Calculations on Ra<sub>2</sub>YNbO<sub>6</sub> in No. 225 with r2SCAN yield a formation enthalpy of -3.3 eV per atom. With r2SCAN, we obtain for Sr2CuRhO6 in I4/m a formation enthalpy of -1.7 eV per atom. With r2SCAN, we obtain for Ca<sub>2</sub>C<sub>2</sub>I in No. 2 a formation enthalpy of -0.7 eV per atom. With r2SCAN, we obtain for La<sub>3</sub>Pd<sub>9</sub>PtB<sub>2</sub> in No. 164 a formation enthalpy of -0.7 eV per atom. Calculations on Ba2AgAl7 in P-4m2 with r2SCAN yield a formation enthalpy of -0.3 eV per atom. Calculations on SrAgBi in No. 62 with r²SCAN+rVV10 yield a formation enthalpy of -0.7 eV per atom. Calculations on C<sub>11</sub>H<sub>14</sub>N<sub>2</sub>O<sub>6</sub>S in No. 4 with r²SCAN+rVV10 yield a formation enthalpy of -0.4 eV per atom. With r2SCAN, we obtain for KGa(CO<sub>3</sub>)<sub>2</sub> in No. 148 a formation enthalpy of -1.8 eV per atom. Calculations on SiTe<sub>2</sub> in No. 72 with r²SCAN+rVV10 yield a formation enthalpy of -0.1 eV per atom. With r2SCAN, we obtain for KUSbO6 in Ima2 a formation enthalpy of -2.4 eV per atom. Calculations on PtAuCl<sub>4</sub> in No. 2 with r²SCAN+rVV10 yield a formation enthalpy of -0.5 eV per atom. Calculations on Ba<sub>2</sub>PdGe<sub>6</sub> in No. 164 with r2SCAN yield a formation enthalpy of -0.5 eV per atom. With r2SCAN, we obtain for SrRuGa in No. 129 a formation enthalpy of -0.3 eV per atom. Calculations on Na2TlCl5 in Cmcm with r²SCAN+rVV10 yield a formation enthalpy of -1.5 eV per atom. Calculations on TiCu<sub>4</sub>Zn<sub>5</sub> in No. 123 with r2SCAN yield a formation enthalpy of -0.1 eV per atom. Calculations on U<sub>4</sub>As<sub>3</sub>N<sub>4</sub> in No. 38 with r2SCAN yield a formation enthalpy of -1.4 eV per atom. Calculations on LiUI<sub>6</sub> in No. 162 with r²SCAN+rVV10 yield a formation enthalpy of -1.0 eV per atom. Calculations on Pd<sub>6</sub>Cu<sub>2</sub>Ag in No. 69 with r2SCAN yield a formation enthalpy of 0.0 eV per atom. Calculations on Ca<sub>3</sub>Hf<sub>2</sub>ZrAs<sub>6</sub> in No. 12 with r2SCAN yield a formation enthalpy of -1.4 eV per atom. With r²SCAN+rVV10, we obtain for C<sub>14</sub>H<sub>15</sub>N<sub>3</sub> in No. 2 a formation enthalpy of 0.0 eV per atom. With r2SCAN, we obtain for Mn<sub>4</sub>Co<sub>8</sub>Al<sub>3</sub>Ge in No. 166 a formation enthalpy of -0.3 eV per atom. With r²SCAN+rVV10, we obtain for C<sub>14</sub>H<sub>4</sub>Br<sub>10</sub> in No. 2 a formation enthalpy of 0.1 eV per atom. With r²SCAN+rVV10, we obtain for K<sub>2</sub>UPuS<sub>6</sub> in No. 14 a formation enthalpy of -1.5 eV per atom. Calculations on Ba<sub>2</sub>YNpO<sub>6</sub> in No. 12 with r²SCAN+U yield a formation enthalpy of -3.5 eV per atom. With r2SCAN, we obtain for Pt<sub>7</sub>Al<sub>2</sub>Sn in No. 139 a formation enthalpy of -0.6 eV per atom. Calculations on C<sub>16</sub>H<sub>19</sub>BrN<sub>2</sub>O in No. 2 with r²SCAN+rVV10 yield a formation enthalpy of -0.1 eV per atom. With r²SCAN+rVV10, we obtain for LiBiIn<sub>2</sub>Cl<sub>6</sub> in No. 14 a formation enthalpy of -1.3 eV per atom. Calculations on CaMg<sub>2</sub>Al<sub>2</sub> in No. 139 with r2SCAN yield a formation enthalpy of -0.1 eV per atom. With r²SCAN+rVV10, we obtain for LaAmBr4 in C2/c a formation enthalpy of -2.1 eV per atom. Calculations on NbNiZn<sub>2</sub> in No. 139 with r2SCAN yield a formation enthalpy of -0.2 eV per atom. Calculations on La<sub>3</sub>Pt<sub>3</sub>Ga<sub>8</sub> in No. 12 with r2SCAN yield a formation enthalpy of -0.9 eV per atom. With r2SCAN, we obtain for Ho<sub>4</sub>Si<sub>2</sub>O<sub>7</sub>S<sub>3</sub> in No. 141 a formation enthalpy of -3.2 eV per atom.